DFT results

1. Ag11CuSn3Sb (silver copper tin antimonide) in Pmm2, neutral Ag_i center, 32-atom host supercell: BEEF-vdW density of electronic states g(E) within roughly 0.4 eV on either side of the Fermi level 0.255 states/eV per atom
2. TaAlCo4 in F-43m: vdW-DF3-opt1 density of electronic states g(E) within roughly 0.4 eV on either side of the Fermi level 1.247 states/eV per atom